H/O/TiN(111) with a full O layer on the next-layer N sites and an H:O ratio of 1:3, H sitting on O, reaction Ru(cymene)(chd) → C16H21Ru* + H* (by C-H scission; Ru(cymene)(chd) = (1,3-cyclohexadiene)(p-cymene)ruthenium), 0.93 nm² cell, gas at 10 Pa by transition-state theory on r²SCAN+rVV10 (remark: this method missed its lab check on sticking probabilities; crowded by its periodic images; with estimated vibrations) => log10 of the prefactor of the reaction from the adsorbed state in s⁻¹ at 250 °C 13.1, common logarithm of the forward reaction rate coefficient (per second, from the adsorbed state) at 250 °C -16.4
Ru(0001) surface covered by a quarter monolayer of oxygen on hcp sites in a (2×2) pattern, reaction [C2H6N]* + Ru(EtCp)2 → EtCp* + [C2H6N]Ru(EtCp) (Ru(EtCp)2 = bis(ethylcyclopentadienyl)ruthenium) at a full inhibitor layer of (dimethylamino)trimethylsilane (bound by SiMe3(NMe2) → SiC3H9* + C2H6N*; 1.1 per nm²), 1.76 nm² cell, gas at 10 Pa by transition-state theory on r²SCAN+rVV10 (remark: not checked against measurements; a lower path may exist; a structure isn't fully relaxed; from a constrained structure, not a true saddle; with estimated vibrations) => log10 of the prefactor of the reaction from the adsorbed state in s⁻¹ at 250 °C 14.1, common logarithm of the forward reaction rate coefficient (per second, from the adsorbed state) at 250 °C -17.8
(2×1)-O/W(110) with 1/2 ML of O at 3-fold sites, reaction Ru(tmm)(CO)3 → Ru(CO)3* + tmm* (Ru(tmm)(CO)3 = tricarbonyl(trimethylenemethane)ruthenium), 1.13 nm² cell, gas at 10 Pa by transition-state theory on r²SCAN+rVV10 (remark: this method missed its lab check on sticking probabilities; a bond of the adsorbed molecule is much longer than in the gas; a lower, reacted state exists; a structure isn't fully relaxed; the saddle covers only part of the step; the saddle may be that of another motion; with estimated vibrations) => log10 of the prefactor of the reaction from the adsorbed state in s⁻¹ at 250 °C 13.0, common logarithm of the forward reaction rate coefficient (per second, from the adsorbed state) at 250 °C 1.3
amorphous Si₃N₄ with surface densities of 4.3 NH₂ and 4.3 NH per nm², reaction [C8H17O3P]* + Ru(tmm)(CO)3 → [C8H17O3P]Ru(tmm)(CO)2* + CO (Ru(tmm)(CO)3 = tricarbonyl(trimethylenemethane)ruthenium) at a full inhibitor layer of octylphosphonic acid (bound by OctPO3H2 + NH2* → PC8H18O3* + NH3; 4.3 per nm²), 1.16 nm² cell, gas at 10 Pa by transition-state theory on r²SCAN+rVV10 (remark: not checked against measurements; a structure isn't fully relaxed; energies may be too low, as the slab itself rearranged; from a constrained structure, not a true saddle; its edge-sharing tetrahedra may be unusually reactive; one patch of a glass that a learned potential made; other bonds change too; the slab has a lower form; with estimated vibrations) => log10 of the prefactor of the reaction from the adsorbed state in s⁻¹ at 250 °C 13.5
amorphous MoO3 with 4.1 OH per nm² (a model of molybdenum's native oxide), carrying the product of Ru(chd)(CO)3 → Ru(chd)(CO)2* + CO, reaction Ru(chd)(CO)2* + H2 → RuH(CO)2(chd·H)*, 1.46 nm² cell, gas at 10 Pa by transition-state theory on r²SCAN+rVV10 (remark: not checked against measurements; its electronic state is in doubt; one patch of a glass that a learned potential made; the precursor's own reaction is doubtful; with estimated vibrations) => log10 of the prefactor of the reaction from the adsorbed state in s⁻¹ at 250 °C 11.3, common logarithm of the forward reaction rate coefficient (per second, from the adsorbed state) at 250 °C 6.7
bare TaN(100), cubic phase, distorted, reaction Hf(NMe2)4 → Hf(NMe2)3* + NMe2* (Hf(NMe2)4 = tetrakis(dimethylamido)hafnium) at a full inhibitor layer of ethanol (bound by EtOH → C2H5O* + ½ H2; 7.8 per nm²), 1.54 nm² cell, gas at 10 Pa by transition-state theory on r²SCAN+rVV10 (remark: not checked against measurements; a structure isn't fully relaxed; from a constrained structure, not a true saddle; its electronic state is in doubt; the ideal slab's distortion is peculiar to this cell; the inhibitors move aside, over an unknown barrier; with estimated vibrations) => log10 of the prefactor of the reaction from the adsorbed state in s⁻¹ at 250 °C 8.4, common logarithm of the forward reaction rate coefficient (per second, from the adsorbed state) at 250 °C -35.4
bare cobalt(0001), reaction Hf(NMe2)4 → Hf(NMe2)3* + NMe2* (Hf(NMe2)4 = tetrakis(dimethylamido)hafnium) at a full inhibitor layer of butylphosphonic acid (bound by BuPO3H2 → PC4H10O3* + ½ H2; 5.4 per nm²), less one molecule per cell,, 1.47 nm² cell, gas at 10 Pa by transition-state theory on r²SCAN+rVV10 (remark: not checked against measurements; a structure isn't fully relaxed; from a constrained structure, not a true saddle; the inhibitors move aside, over an unknown barrier; with estimated vibrations) => log10 of the prefactor of the reaction from the adsorbed state in s⁻¹ at 250 °C 9.9, common logarithm of the forward reaction rate coefficient (per second, from the adsorbed state) at 250 °C -37.6
bare molybdenum(110), reaction MoO2Cl2 → MoO2Cl2* (between the inhibitors) at a full inhibitor layer of CF3C2H4SH (bound by CF3C2H4SH → C3H4SF3* + ½ H2; 5.9 per nm²), 1.54 nm² cell, gas at 10 Pa by transition-state theory on r²SCAN+rVV10 (remark: not checked against measurements; from a constrained structure, not a true saddle; the inhibitors move aside, over an unknown barrier; the top may be a constrained point on the way into the layer; with estimated vibrations) => log10 of the prefactor of the reaction from the adsorbed state in s⁻¹ at 400 °C 12.2, common logarithm of the forward reaction rate coefficient (per second, from the adsorbed state) at 400 °C -10.6
Si(110) slab with one H adsorbed on each Si atom of the top layer, reaction RuCp2 → Ru(C5H5)* + C5H5* (opening one of the surface's Si-Si bonds; RuCp2 = bis(cyclopentadienyl)ruthenium), 1.25 nm² cell, gas at 10 Pa by transition-state theory on r²SCAN+rVV10 (remark: this method missed its lab check on sticking probabilities; from a constrained structure, not a true saddle; with estimated vibrations) => log10 of the prefactor of the reaction from the adsorbed state in s⁻¹ at 250 °C 13.2, common logarithm of the forward reaction rate coefficient (per second, from the adsorbed state) at 250 °C -18.2
amorphous HfO₂ with 6.7×10¹⁴ OH/cm², reaction O-H* + Hf(MeCp)2Me2 → O-Hf(MeCp)Me2* + MeCpH (Hf(MeCp)2Me2 = dimethylbis(methylcyclopentadienyl)hafnium) at a full inhibitor layer of acetylacetone (enol) (bound by Hacac + OH* → C5H7O2* + H2O; 3.3 per nm²), less one molecule per cell,, 1.19 nm² cell, gas at 10 Pa by transition-state theory on r²SCAN+rVV10 (remark: not checked against measurements; from a constrained structure, not a true saddle; one patch of a glass that a learned potential made; with estimated vibrations) => log10 of the prefactor of the reaction from the adsorbed state in s⁻¹ at 250 °C 11.9, common logarithm of the forward reaction rate coefficient (per second, from the adsorbed state) at 250 °C -24.8
pristine NiAl(110), reaction Ru(dmbd)(CO)3 → C9H9O3Ru* + H* (by C-H scission; Ru(dmbd)(CO)3 = tricarbonyl(2,3-dimethylbutadiene)ruthenium), 0.92 nm² cell, gas at 10 Pa by transition-state theory on r²SCAN+rVV10 (remark: this method missed its lab check on sticking probabilities; other bonds change too; the adsorbed molecule has a nearly broken bond; with estimated vibrations) => log10 of the prefactor of the reaction from the adsorbed state in s⁻¹ at 250 °C 12.5, common logarithm of the forward reaction rate coefficient (per second, from the adsorbed state) at 250 °C 2.9
amorphous Al₂O₃ with 7.2×10¹⁴ OH/cm², reaction [C6H5N]H* + InCp → [C6H5N]In* + CpH (InCp = (cyclopentadienyl)indium) at a full inhibitor layer of aniline (bound by aniline + OH* → C6H6N* + H2O; 4.5 per nm²), less one molecule per cell,, 1.11 nm² cell, gas at 10 Pa by transition-state theory on r²SCAN+rVV10 (remark: not checked against measurements; one patch of a glass that a learned potential made; the slab has a lower form; with estimated vibrations) => log10 of the prefactor of the reaction from the adsorbed state in s⁻¹ at 250 °C 12.3, common logarithm of the forward reaction rate coefficient (per second, from the adsorbed state) at 250 °C -0.4
bare copper(111), reaction [C4H9S]* + AlH3(NMe3) → [C4H9S]AlH3* + NMe3 (AlH3(NMe3) = trihydrido(trimethylamine)aluminium) at a full inhibitor layer of butanethiol (bound by BuSH → C4H9S* + ½ H2; 6.1 per nm²), 1.48 nm² cell, gas at 10 Pa by transition-state theory on r²SCAN+rVV10 (remark: not checked against measurements; a higher saddle may lie on the way; with estimated vibrations) => log10 of the prefactor of the reaction from the adsorbed state in s⁻¹ at 250 °C 12.3, common logarithm of the forward reaction rate coefficient (per second, from the adsorbed state) at 250 °C -10.9
pristine NiSi(010) in the Pnma setting, where b is the smallest lattice parameter, reaction [C4H9S]* + Ru(tmm)(CO)3 → [C4H9S]Ru(tmm)(CO)2* + CO (Ru(tmm)(CO)3 = tricarbonyl(trimethylenemethane)ruthenium) at a full inhibitor layer of butanethiol (bound by BuSH → C4H9S* + H*; 4.4 per nm²), less one molecule per cell,, 1.13 nm² cell, gas at 10 Pa by transition-state theory on r²SCAN+rVV10 (remark: not checked against measurements; a spectator ligand has slipped on or left its metal; from a constrained structure, not a true saddle; the products lie above the transition state; the reference layer relaxed to a lower form; the slab has a lower form; with estimated vibrations) => log10 of the prefactor of the reaction from the adsorbed state in s⁻¹ at 250 °C 10.9, common logarithm of the forward reaction rate coefficient (per second, from the adsorbed state) at 250 °C -12.4
Ru(0001) surface covered by disordered RuO₂ with 3.8 OH/nm² (Ru native-oxide model), reaction O-H* + Hf(NMe2)4 → O-Hf(NMe2)3* + HNMe2 (Hf(NMe2)4 = tetrakis(dimethylamido)hafnium) at a full inhibitor layer of acetylacetone (enol) (bound by Hacac + OH* → C5H7O2* + H2O; 2.5 per nm²), less one molecule per cell,, 1.57 nm² cell, gas at 10 Pa by transition-state theory on r²SCAN+rVV10 (remark: not checked against measurements; an unconfirmed saddle; one patch of a glass that a learned potential made; other bonds change too; with estimated vibrations) => log10 of the prefactor of the reaction from the adsorbed state in s⁻¹ at 250 °C 10.0, common logarithm of the forward reaction rate coefficient (per second, from the adsorbed state) at 250 °C 10.8, common logarithm of the rate coefficient for the reverse process (per second) at 250 °C 0.3, lg of the reactive collision probability at the surface at 250 °C 0.0
amorphous Ta₂O₅ with 4.7×10¹⁴ OH/cm², reaction MoCl5 → MoCl4* + Cl* at a full inhibitor layer of butylphosphonic acid (bound by BuPO3H2 + OH* → PC4H10O3* + H2O; 4.7 per nm²), 1.27 nm² cell, gas at 10 Pa by transition-state theory on r²SCAN+rVV10 (remark: not checked against measurements; from a constrained structure, not a true saddle; one patch of a glass that a learned potential made; the slab has a lower form; with estimated vibrations) => log10 of the prefactor of the reaction from the adsorbed state in s⁻¹ at 400 °C 12.4